Calculations on SnSi5C4Ge2 (P3m1) (+0.5% biaxial strain in the (10-10) plane) with DFT-PBE yield a computed band gap E_g of 0.00 eV.